Pt_5/Gr, unreacted with the surface; DFT (PBEsol) (remark: the same calculation in r2SCAN+rVV10 missed its lab check; the flat form may be barely stable, or a saddle); energy of the heaped or upright form less the flat-lying form -1.83 eV
H-terminated Si(100)-(2×1) (one H per dimer atom), etch step (*Si)2(*SiH)SiBr + HF(g) → (*Si)2SiBrF + *SiH2 (HF breaking the Si-Si dimer bond), 1.18 nm² cell; HSE06-D3(BJ)//r2SCAN+rVV10 with a ωB97M-V cluster correction (remark: not checked against measurements); pre-reaction adsorption energy (negative = favorable) -0.27 eV; ΔE (separated reactants → product) -1.29 eV
interstitial C at the metastable form of the coincidence interface of Si-terminated NiSi2(111) with N-terminated TiN(111), one solute atom per 0.88 nm², matched at 7:12 surface cells, rotated by 10.9°, TiN strained by -2.8% and -2.8%; DFT (r2SCAN) (remark: this method missed its lab check; an idealized interface, with no sites tried inside the TiN; the clean interface may be only metastable; the conductor would break within itself first; the fracture surfaces are metastable); Rice-Wang change in work of separation per solute atom, solute on the TiN fracture surface (negative if embrittling) -1.01 eV; shift in the work of separation per unit interface area due to segregation, for cleavage leaving the solute on TiN -0.18 J/m2
restructured amorphous Si$_{3}$N$_{4}$ with fluorine and NH, one impact of a neutral 25 eV Ar atom, incident along the normal, aimed at a point 0.1 Å from the highest Si atom, on a line that passes 0.69 Å from F 0.6 Å above the top and 0.10 Å from Si 0.8 Å below the top, slab at 0 K; r2SCAN molecular dynamics (remark: one trajectory, not a mean; a learned potential made the glass); max. Ar depth relative to the highest host atom (positive below, negative above) -0.46 Å; shortest distance reached between the projectile and any fluorine atom 1.61 Å; shortest distance reached between the projectile and any nitrogen atom 2.06 Å; shortest distance reached between the projectile and any silicon atom 2.17 Å; maximum recoil energy of any Si target atom 1.09 eV; maximum recoil energy of any N target atom 1.79 eV